{"compound": "BeZn2S2Se (010)", "space_group": "Imm2, no. 44", "system": "slab thickness = 11.1 Å", "method": "PBE0@PBE", "conduction band minimum below the vacuum level [eV]": 2.48}
{"compound": "ScGa2Al3N6 (010)", "space_group": "C2/m, no. 12", "system": "slab thickness = 8.9 Å", "method": "GGA-PBE", "conduction band minimum below the vacuum level [eV]": 4.70}
{"compound": "WSeTe", "system": "neutral V(Se) in a sheet, 36 atoms per supercell", "method": "HSE06@PBE", "remark": "doubtful", "conduction band minimum below the vacuum level [eV]": 3.81}
{"compound": "SnSSe", "space_group": "P2_1/m, no. 11", "system": "2D sheet, 2-layer", "method": "HSE06@PBE", "conduction band minimum below the vacuum level [eV]": 5.07}
{"compound": "4H-SiC", "space_group": "P63mc", "system": "(10-10) surface, 5.3 Å film, hydrogen-capped", "method": "GGA-PBE", "conduction band minimum below the vacuum level [eV]": 1.95}
{"compound": "CdHgSeTe (11-20)", "space_group": "R3m, no. 160", "system": "slab thickness = 6.8 Å", "method": "PW91", "conduction band minimum below the vacuum level [eV]": 3.92}
{"compound": "HfZrO4 (HZO)", "space_group": "P2_1, no. 4", "system": "(100) slab, slab thickness = 5.1 Å", "method": "GGA-PBE", "conduction band minimum below the vacuum level [eV]": 3.87}
{"compound": "NaSbTe2 (11-20)", "space_group": "P3m1, no. 156", "system": "slab thickness = 13.0 Å", "method": "GGA-PBEsol", "remark": "doubtful: the cells may differ in a second way, such as a distortion that only some of them made, so their differences needn't come from the stated change", "conduction band minimum below the vacuum level [eV]": 4.38}
{"compound": "BaThTe4", "space_group": "C2/m", "system": "(110) surface, 17.1 Å film", "method": "r²SCAN", "conduction band minimum below the vacuum level [eV]": 4.71}
{"compound": "Ca3BN3 (110)", "space_group": "P4/mmm, no. 123", "system": "slab thickness = 12.6 Å", "method": "optB88-vdW", "conduction band minimum below the vacuum level [eV]": 1.77}
{"compound": "Li2GaAlO4 (010)", "space_group": "C2/m, no. 12", "system": "slab thickness = 7.1 Å", "method": "r²SCAN+rVV10", "conduction band minimum below the vacuum level [eV]": 2.92}
{"compound": "SnBiSbTe4", "space_group": "R3m, no. 160", "system": "2D sheet, 2-layer", "method": "rev-vdW-DF2", "remark": "doubtful", "conduction band minimum below the vacuum level [eV]": 4.59}
{"compound": "Ca3H2I4 (100)", "space_group": "I4/mmm, no. 139", "system": "slab thickness = 17.9 Å", "method": "GGA-PBEsol", "conduction band minimum below the vacuum level [eV]": 3.59}
{"compound": "CdZnCl4", "space_group": "C2/m, no. 12", "system": "2D sheet, 2-layer", "method": "revPBE+D3(BJ)", "conduction band minimum below the vacuum level [eV]": 3.71}
{"compound": "ZrSiC2 (10-10)", "space_group": "P6_3mc, no. 186", "system": "slab thickness = 14.3 Å", "method": "HSE06@PBE", "conduction band minimum below the vacuum level [eV]": 2.80}
{"compound": "In4GaAs5", "space_group": "R3m", "system": "(11-20) surface, 4.2 Å film", "method": "WC", "conduction band minimum below the vacuum level [eV]": 3.51}